First-principles data

According to HSE06 hybrid DFT, RbMgBO3 (C2/m) has a theoretical direct gap Eg^dir of 4.90 eV.
According to HSE06 hybrid DFT, Ca4HfN4 (Cmcm) has a theoretical direct gap Eg^dir of 2.56 eV and a theoretical fundamental gap including spin–orbit effects of 2.51 eV.
According to HSE06 hybrid DFT, Ga7As3O18 (P2/m) has a theoretical direct gap Eg^dir of 2.16 eV and a theoretical fundamental gap including spin–orbit effects of 2.16 eV.
At the r2SCAN meta-GGA level, CsKBi2Nb2WO12 (C2) shows a theoretical direct gap Eg^dir of 3.92 eV.
At the HSE06 hybrid DFT level, SrSi4O9 (C2) shows a theoretical direct gap Eg^dir of 6.61 eV.
According to HSE06 hybrid DFT, Yb2Mo3O12 (P-42_1m) has a theoretical direct gap Eg^dir of 4.63 eV and a theoretical fundamental gap including spin–orbit effects of 4.39 eV.
According to HSE06 hybrid DFT, Sr5Co2N4 (P4/ncc) has a theoretical direct gap Eg^dir of 1.45 eV.
According to HSE06 hybrid DFT, Cd10P2O4S9F4 (I-4) has a theoretical direct gap Eg^dir of 2.31 eV.
At the HSE06 hybrid DFT level, CsNa2P11 (P2_1) shows a theoretical direct gap Eg^dir of 2.59 eV and a theoretical fundamental gap including spin–orbit effects of 2.53 eV.
According to HSE06 hybrid DFT, AlP (Pbam) has a theoretical direct gap Eg^dir of 1.99 eV. When AlP (zincblende, F-43m) is measured, the smallest direct gap is 3.62 eV (298 K).
According to HSE06 hybrid DFT, Ba2Y2O5 (C2/m) has a theoretical direct gap Eg^dir of 4.52 eV and a theoretical fundamental gap including spin–orbit effects of 4.35 eV.
At the HSE06 hybrid DFT level, GaHfSe3 (R-3) shows a theoretical direct gap Eg^dir of 1.48 eV and a theoretical fundamental gap including spin–orbit effects of 1.18 eV.
According to HSE06 hybrid DFT, Zn2NiO4 (P4122) has a theoretical direct gap Eg^dir of 2.31 eV.
At the HSE06 hybrid DFT level, Li8Sr8Mg2Ga8Al13SiN31 (P1) shows a theoretical direct gap Eg^dir of 3.29 eV and a theoretical fundamental gap including spin–orbit effects of 3.29 eV.
At the HSE06 hybrid DFT level, TlInTeO6 (P42nm) shows a theoretical direct gap Eg^dir of 1.67 eV and a theoretical fundamental gap including spin–orbit effects of 1.59 eV.
According to HSE06 hybrid DFT, Sr4YBiSe4 (I4/m) has a theoretical direct gap Eg^dir of 1.73 eV and a theoretical fundamental gap including spin–orbit effects of 1.17 eV.